| Formula | Symmetry | System | Theory | Coherence length without defects [nm] | Spread of the superconducting gap over the Fermi surface in r2SCAN, with any correction for spin-orbit coupling [%] | Product of λ and the phonons' mean square energy in r2SCAN, with any correction for spin-orbit coupling [meV²] |
|---|---|---|---|---|---|---|
| PtP3 | Im-3, no. 204 | spin-orbit: if heavy | Eliashberg theory (on r2SCAN's linear response, with PBEsol's spin-orbit correction) | 36 | 34 | 870 |